ZrTe2 (zirconium ditelluride), 2D form
functional: rSCAN
WF: 5.0 eV

AgGaSSe, 2D form
functional: BLYP
remark: doubtful
WF: 5.2 eV